Calculated properties

Ca3YIn12 (space group P4/mmm), neutral Ca interstitial, 32-atom cell, from the pure elements; DFT-PBEsol (remark: doubtful); defect formation energy 1.53 eV
ruthenium monosulfide (space group P4/nmm), two-dimensional (2D) nanosheet, 2-layer stack; rVV10; density of states within about 0.2 eV of the Fermi level 0.325 states/eV per atom
monocalcium aluminate (space group P21/m), H-for-O substitution (site 3 of 4), 1 in every 16 substituted; DFT (r2SCAN); substitution energy 7.66 eV
Nb4AlC3 MAX phase, Sn-for-Al substitution, x_Sn = 12.5%; hybrid DFT (HSE06); density of states within about 0.4 eV of the Fermi level 0.259 states/eV per atom